DFT results

formula, case, theory, remark, "spacing between cation layers 1 and 2 (counted from the surface, mean of both faces) [Å]", "spacing between cation layers 2 and 3 (counted from the surface, mean of both faces) [Å]", "spacing between cation layers 3 and 4 (counted from the surface, mean of both faces) [Å]"
free-standing (100) slab of monoclinic (P21/c) Hf0.5Zr0.5O2 with 6 cation layers, "Hf planes alternating with Zr planes, HF coverage: 2 per 27 Å² cell on each face", r²SCAN+rVV10, not checked against measurements, 2.257, 2.790, 2.251
a free-standing (011) film of 6 cation layers cut from monoclinic (P21/c) HfO2, bare, r²SCAN+rVV10, not checked against measurements, 1.243, 2.293, 1.435
free-standing (010) slab of monoclinic (P21/c) ZrO2 with 6 cation layers, "uncapped, biaxial strain: -3%", r²SCAN+rVV10, not checked against measurements, 2.482, 2.725, 2.657